Simulation summary

Crystal, Symmetry, System, Method, Remark, Smallest-magnitude principal value of the ¹⁷O hyperfine tensor [MHz], Oxygen-17 hyperfine interaction tensor eigenvalue with the middle absolute value [MHz], ¹⁷O principal hyperfine coupling constant (largest in magnitude) [MHz], Core-polarization contribution to the ¹⁷O isotropic hyperfine coupling constant [MHz]
m-hafnium(IV) oxide, -, "lanthanum–zirconium defect pair (La_Hf–Zr_Hf), charge +2, spin 3/2, about C1 symmetry, nucleus: O with 1 O at 2.10 Å and 4 Hf at 2.20 to 2.45 Å, 8.04 Å from the atom with the most spin", HSE06 hybrid DFT, -, -0.55, -0.86, -73.7, 20.8
alpha-aluminum(III) oxide, R-3c, "germanium–nitrogen defect pair (Ge_Al–N_O), charge +1, spin 1/2, about C1 symmetry, nucleus: O with 4 Al at 1.85 to 1.99 Å, 2.73 Å from the atom with the most spin", HSE06 hybrid DFT, -, 0.69, 0.72, -6.43, 1.64
HfZrO4 (hafnium zirconate), Pc, "silver at the hafnium position (Ag_Hf), polar orthorhombic phase, Hf and Zr in alternate (001) planes, charge 0, spin 1/2, about C1 symmetry, nucleus: O with 2 Hf at 2.10 to 2.14 Å, 1 Zr at 2.19 Å and 1 O at 2.20 Å, 2.2 Å from the atom with the most spin", HSE06 hybrid DFT, -, 3.01, 3.50, -168, 49.1
baddeleyite (zirconium(IV) oxide), -, "chlorine–nitrogen defect pair (Cl_O–N_O), charge +1, spin 1/2, on the O site with 3 Zr at a mean 2.09 Å and the O site with 3 Zr at a mean 2.09 Å, about C1 symmetry, nucleus: O with 3 Zr at 2.10 to 2.13 Å, 2.72 Å from the atom with the most spin", HSE06 hybrid DFT, this charge is never the stable one, -11.5, -11.8, -30.3, 5.01
MgO (magnesium monoxide), Fm-3m, "aluminum–nitrogen defect pair (Al_Mg–N_O), charge +1, spin 1/2, about C2v symmetry, nucleus: O with 6 Mg at 2.10 to 2.14 Å, 2.93 Å from the atom with the most spin, mean of 2 alike", HSE06 hybrid DFT, -, -3.34, -3.35, -26.3, 6.23